Computed values

Within r2SCAN-D4//ωB97X-D3(BJ), the reactant complex of the gas-phase ligand exchange SiH2I2 + AlI3 → SiHI3 + AlHI2 (singlet) (remark: not checked against measurements) is found to have a relative enthalpy at 298 K (vs. separated reactants) of -32.7 kJ mol⁻¹.
Within RPBE//r2SCAN+rVV10, the etch step *Al + *NH + HF(g) + HF(g) → *Al-F + *NH-H + HF(g) (HF splitting its H-F bond over Al and NH, with a second HF as the proton's relay) on AlN(10-10), with one NH2 on each top Al and one H on each top N (0.93 nm² cell) (remark: not checked against measurements; a higher saddle may lie on the way; other bonds change too; the saddle covers only a later part of the step) is found to have a forward barrier from the starting geometry of the path of 0.72 eV, a saddle-point energy relative to the separated-reactant asymptote of -0.68 eV and a max(E_later − E_earlier) over all pairs of states on the reaction pathway, desorption included of 1.28 eV.
Within r2SCAN on r2SCAN+rVV10 geometries, an O atom (bonded to O, and to Ga of the surface) of intact adsorbed O3 on clean GaN(10-10) (adsorbed at an areal density of 1.01/nm²) (remark: at best metastable, as a reacted form is lower; less sure, as electrons probably drifted into a level that the hole pulls down) is found to have a final-state Bader charge of O, including the core-hole charge of -0.30 e and a Bader electrons gained by the adsorbate upon core-hole creation (overestimates the charge transfer) of 0.42.
Within ωB97M-V/SMD//B3LYP-D4, the first transition state in the aqueous cleavage of the In-O bond of [In(OH)3-OSi(OH)3]⁻ (a cluster model of a silicate of In) by HF (3 further explicit waters, etchant at 1 mol/L, a path on which the metal first binds the new group; at this point: In-F forms) is found to have a Wiberg bond index of the In–O bond to the leaving group of 0.41.
A C atom (bonded to 2 H, N and C; one of 4 alike) of intact adsorbed SiH2(NEt2)2 on amorphous SiO2 after drying, with 1.4 free OH/nm² and exposed, strained Si centers (adsorbed at an areal density of 0.69/nm²) was studied in PBEsol ΔSCF on r2SCAN+rVV10 geometries (remark: its lab check passed, but had no case like this; one small patch, and a learned potential made the glass; the surface is metastable, as it has a lower form; at best metastable, as a reacted form is lower), where its EB(C 1s) (adsorbate-free surface E_vac = 0, calibrated to one experimental line) equals 292.05 eV.
The etch step (*Si)(*SiH)2Si• + CH2F2(g) → (*Si)(*SiH)2SiF + CH2F(g) (the dangling bond taking F from CH2F2) on Si(110) with a single hydrogen atom chemisorbed on each first-layer silicon atom (computational cell spanning 1.25 nm² in the surface plane) was studied in transition-state theory on HSE06-D3(BJ)//r2SCAN+rVV10 with a ωB97M-V cluster correction (remark: r2SCAN+rVV10 missed its lab check on barriers; semilocal DFT tends to lower or remove radicals' barriers), where its log10 of the elementary-step rate per free surface site in s⁻¹ from the gas at p = 1 Torr and T = 25 °C equals -16.0, its log10 of the elementary-step rate per free surface site in s⁻¹ from the gas at p = 1 Torr and T = 250 °C equals -7.8, its log10 of the elementary-step rate per free surface site in s⁻¹ from the gas at p = 1 Torr and T = 600 °C equals -3.2 and its log10 of the rate constant in s⁻¹ for reaction from the adsorbed state at 25 °C equals -7.6.
Within rev-vdW-DF2, the reaction Ru(EtCp)(dmpd)* → Ru(CH3C(CH2)CHC(CH2)CH2)(EtCp)* + H* on Ru(10-15) precovered with 5.9 CO per nm² (1.69 nm² cell, dmpd: 2,4-dimethylpentadienyl) (remark: this method missed its lab check on clean surfaces' barriers) is found to have a barrier height from the adsorbed reactant to the transition state of 0.85 eV.
Within LAK with a full core hole on r2SCAN geometries, an O atom (neighbours In at 2.09 Å (which has 5 O), Zn at 2.11 Å (5 O), In at 2.12 Å (5 O), In at 2.19 Å (6 O)) in amorphous indium-zinc oxide (1:1 In:Zn) (non-defective cell, melt-quench realization 6, spectrum broadened by 1 eV, photon energies calibrated using the experimental ZnO peak) (remark: such values missed their lab check; a learned potential made the glass) is found to have an oxygen K-edge photoabsorption onset (defined by σ reaching 0.25 Mb) of 531.94 eV, a center of mass of the O K-edge XAS spectrum between 528 and 548 eV of 538.33 eV, an E_peak (O K-edge XAS, peak 1 of 3) of 534.5 eV, a position of the 2nd of 3 oxygen K-edge absorption peaks of 537.0 eV and a position of the 3rd of 3 oxygen K-edge X-ray absorption peaks of 539.7 eV.